Simulation summary

formula	case	functional	remark	solute segregation energy from a bulk interstitial position in RuAl (negative for binding) [eV]
interstitial N at the Σ7 (321)[-111] symmetric tilt grain boundary in CsCl-type RuAl	most stable interstitial site, one solute atom per 1.00 nm²	r2SCAN	not checked against measurements	-0.70